Formula, Symmetry, Method, Ratio of the binding energy E_b of the lowest singlet exciton to the smallest direct G0W0 quasiparticle gap [%]
GaPSe₂S₂, P222, derived from G0W0 with the Bethe-Salpeter equation (from r2SCAN) and from G₀W₀@r2SCAN, 24